First-principles data

crystal, symmetry, theory, r2SCAN+SOC band gap [eV]
MgHg4Te5, I-4m2, r2SCAN with spin-orbit coupling, 0.00
SiAs4Te7, P-3m1, r2SCAN with spin-orbit coupling, 0.06